In3AlN2As2 in Cm (on the lattice of Ga3AlN2As2) was studied in GGA-PBEsol, where its calculated VBM–CBM gap equals 0.00 eV.
α-VSr$_2$O$_4$ in I4/mmm (biaxial ε$_∥$ = +2%, (001) plane) was studied in r²SCAN+rVV10, where its electronic density of states near the Fermi level (within about 0.2 eV) equals 0.396 states/eV per atom, its spin polarization near the Fermi level equals 99.37 % and its largest atomic spin magnetic moment equals 0.996 Bohr magnetons.
PtCo$_3$Mg$_4$Sb$_4$ in P$\bar{4}$3m was studied in HSE06, where its calculated VBM–CBM gap equals 0.00 eV.
HgHI in P1 was studied in LDA (remark: doubtful), where its directional harmonic mean hole mass ⟨1/m$_h$*⟩⁻¹ equals 1.843 mₑ.
Within r²SCAN, Zr2AgAl in P4/mmm (+1% uniaxial strain along [110]) is found to have a calculated VBM–CBM gap of 0.00 eV.
Within MACE-MPA-0 (machine-learned potential), Al$_2$WNb$_3$ in P4/mmm is found to have a largest normal-mode wavenumber at the simulation cell's Brillouin-zone center of 299.0 cm⁻¹.
half-Heusler PtTiGe in F$\bar{4}$3m was studied in HSE06, where its volume per atom equals 17.4 A^3/atom.
Within PET-MAD-S 1.6 (machine-learned potential), Ag2CuSbSe4 in I-4 is found to have a volume per atom of 25.8 A^3/atom.
TiPd5 in Cmmm was studied in MACE-MPA-0 (machine-learned potential), where its volume per atom equals 15.3 A^3/atom.
Within optB88-vdW, Bi$_6$La$_3$SbAs$_2$ in C2/m is found to have an electronic density of states near the Fermi level (within about 0.4 eV) of 0.587 states/eV per atom.
ReSn4 in I4/mmm was studied in optB86b-vdW, where its electronic density of states near the Fermi level (within about 0.4 eV) equals 0.520 states/eV per atom.
Ba$_2$GeSe$_4$ in P2$_1$/m was studied in PET-OMat-S (machine-learned potential), where its enthalpy of formation equals -1.35 eV atom⁻¹.
Hf4CN3 in Pmmm was studied in r²SCAN, where its volume per atom equals 11.7 A^3/atom.
Within AM05, TiCdN$_2$ in R$\bar{3}$m is found to have a calculated VBM–CBM gap of 0.77 eV.
LuBaO$_2$Cl in P4mm was studied in r²SCAN (remark: doubtful), where its directional harmonic mean hole mass ⟨1/m$_h$*⟩⁻¹ equals 1.857 mₑ.
InSrBa in F$\bar{4}$3m was studied in HSE06, where its calculated VBM–CBM gap equals 0.00 eV.
Within r²SCAN+SOC, ZnAlRu$_3$Ta in I4/mmm is found to have a volume per atom of 14.2 A^3/atom.
Nb4V2C3 in P31m was studied in HISS, where its volume per atom equals 12.7 A^3/atom.
VTa$_2$C$_2$ in R$\bar{3}$m was studied in MS1, where its enthalpy of formation equals -0.50 eV atom⁻¹.
Al$_2$GaNP$_2$ in Imm2 (at 3 GPa) was studied in PET-OMAD-S+D3(BJ) (machine-learned potential), where its average κ$_L$ at 300 K equals 31.33 W/(m·K) and its lattice thermal conductivity (κ$_{xx}$ + κ$_{yy}$ + κ$_{zz}$)/3 at 300 K with one isotope per element equals 31.95 W/(m·K).
Al$_4$In$_3$Sb$_7$ in R3m was studied in r²SCAN+D3(BJ)-ATM, where its directional harmonic mean hole mass ⟨1/m$_h$*⟩⁻¹ equals 0.148 mₑ.
Within HSE06, TaCeSbO in P4/nmm is found to have a calculated VBM–CBM gap of 0.00 eV.
Within GGA-PBEsol, InGaAlN3 in P3m1 (remark: doubtful) is found to have a static dielectric constant of 11.5.
Within HSE06, BaClBr in P4/nmm (lattice fixed to that of SrClBr) is found to have a calculated E$_g$^dir of 5.941 eV.